Computed values

Compound; Space group; System; Theory; Remark; Result
non-crystalline In-Ga oxide of metal composition In:Ga = 1:2; -; "H atom (of a hydroxyl; nearest O at 0.977 and 1.82 Å; its O has Ga at 1.88 Å (which has 5 O), Ga at 1.88 Å (5 O)) at interstitial H (charge -1; as a hydroxyl; nearest metals Ga at 2.4 Å, Ga at 2.4 Å, Ga at 2.5 Å, In at 2.6 Å and Ga at 3.1 Å)"; LAK on r²SCAN geometries; "such values missed their lab check, which had only other elements; a learned potential made the glass; metals trap two of the electrons, and in HSE06 such forms are almost never as stable as charge +1; includes a lasting rearrangement of the glass"; "²H quadrupole coupling constant C_Q 0.243 MHz; EFG asymmetry parameter η 0.13"
shorted capacitor of monoclinic (P21/c) ZrO2 (001) between RuAl(110) electrodes; -; 8 cation planes thick, clamped to the polar phase's lattice, twofold axis a along the polar phase's long axis, CsCl-type RuAl strained to fit the film, abrupt single-domain model; spin-polarized r²SCAN+rVV10 on geometries relaxed without spin; not checked against measurements; E(capacitor) − E(same capacitor, polar film) -31 meV per formula unit
reaction Ni(tmeda)(C2H5)Cl* → Ni(tmeda)Cl* + C2H5* on Al-terminated NiAl(100); -; tmeda: tetramethylethylenediamine; harmonic transition-state theory on RPBE//rev-vdW-DF2; no saddle, as the path falls straight to the products; log10 of the reverse reaction rate per site in s⁻¹ at unit coverages and 300 °C -8.6
Ta; #229; Y diffusion by exchange with a vacancy, substitutional on the Ta site, paired with V_Ta; r²SCAN; not checked against measurements; "migration energy for three-dimensional diffusion 1.04 eV; maximum saddle-point energy of the dopant-moving jumps, with the lowest dopant–vacancy pair as zero 0.22 eV"
InP; #216; substitutional Mn on the In site at the P-core undissociated 60° dislocation, Burgers vector 1/2⟨110⟩, line along ⟨110⟩, glide plane (111), core structure: glide set, with a 5/7 ring and a single period, one defect per 16.7 Å of line; r²SCAN; "this method missed its lab check in Si; the core shifts or is rebuilt, so it depends on the defects' spacing; includes the potential of a charged line, which depends on the cell"; "segregation energy to the dislocation with EF at VBM + 0.53 eV, sign chosen so that positive means attraction 0.59 eV; segregation energy to the dislocation with EF at VBM + 0.89 eV, sign chosen so that positive means attraction 0.19 eV"
NiSi; #62; O interstitial, P_H2O = P_H2 = 1 bar, solid solution only, compounds not considered; PBEsol on rescaled r²SCAN geometries; not checked against measurements; "log10 of the oxygen solubility (atoms per host atom) at 100 °C -36.5; log10 of the oxygen solubility (atoms per host atom) at 400 °C -21.2; log10 of the oxygen solubility (atoms per host atom) at 800 °C -13.9"
non-crystalline Ga-Zn oxide of metal composition Ga:Zn = 1:5; -; "Zn atom (neighbours O at 1.89, 1.94 and 2.07 Å; H at 1.66 Å; nearest metal Zn at 2.73 Å; 1.66 Å from the defect) at an O vacancy holding one H (charge +1; as H on metal; the missing O was bonded to 4 Zn; nearest metals Zn at 1.9 Å, Zn at 2.0 Å, Zn at 2.0 Å, Zn at 2.4 Å and Zn at 3.1 Å)"; LAK ΔSCF on r²SCAN geometries; "not checked against measurements; a learned potential made the glass; without the cell's charged background, about 0.2 eV higher per unit of positive charge"; Zn 2p XPS binding energy shift vs. the mean over Zn atoms in the defect-free film 0.35 eV
out-diffusion of fluorine at the stepped (211) surface of rhodium; -; F areal density 1.4 nm⁻², from the energetically preferred site 2.15–4.3 Å below the surface to that in the top 2.15 Å; rev-vdW-DF2; "not checked against measurements; metastable, as a structure with a displaced host atom lies lower; the saddle leads to a state with a displaced host atom; not the effective barrier, as the route passes a lower minimum that would trap the atom"; energy of the saddle point relative to the starting site, without zero-point energy 0.20 eV
non-crystalline In-Ga oxide of metal composition In:Ga = 3:1; -; "O vacancy with one H 3.9 Å away (charge 0; as H on metal; the missing O was bonded to 1 In and 2 Ga; the metals nearest to the vacant site are Ga at 1.4 Å, In at 2.2 Å, In at 2.5 Å, In at 2.6 Å and In at 3.6 Å)"; LAK on r²SCAN geometries; "not checked against measurements; a learned potential made the glass; this form is never the stable one in HSE06"; "standard deviation σ of the entire In, Ga and H hyperfine pattern in ESR 64.5 mT; second-moment width √M2 of the full In, Ga and H ESR hyperfine envelope omitting the nucleus with the largest share of M2 44.1 mT; normalized participation ratio of the spin density (~180-atom cell) 0.052"
interstitial O in amorphous In-Ga-Zn oxide (In:Ga:Zn = 1:3:2); -; mean over 4 sites with 2 Ga + 1 Zn around the defect's anion, Fermi level at the conduction band minimum, against ½O2; HSE; "a learned potential made the glass; not checked against measurements, and a related check on crystals missed"; E^f (q = -2) -2.01 eV
interstitial H near the interface of amorphous Al2O3 on bixbyite In2O3(001); -; 2.6 Å into the bixbyite In2O3 from interface 2, bonded to 1 O at charge +1, bonded to 1 Al + 1 In at charge -1, Fermi level at the VBM of bixbyite In2O3, against H2 molecules; r²SCAN; "one site in one model; not converged with the cell's size; its depth differs with its charge; not checked against measurements"; defect formation energy E_f for q = -1 3.26 eV
amorphous In-Ga-Zn oxide (In:Ga:Zn = 1:3:6); -; "O atom (bonded to 4 Zn; 2.50 Å from the defect) at interstitial H (charge -1; as H on metal; nearest metals Zn at 1.6 Å, Zn at 1.7 Å, Zn at 2.8 Å, Zn at 2.8 Å and Ga at 2.9 Å)"; r²SCAN; "not checked against measurements; a learned potential made the glass; usually not the lowest form at this charge; includes a lasting rearrangement of the glass; without the cell's charged background, about 0.2 eV higher per unit of positive charge; with the core hole its sign may differ"; "ΔEB(O 1s, initial state) with respect to the pristine-film O average 0.14 eV; defect-induced initial-state shift in the O 1s binding energy of the same atom -0.32 eV"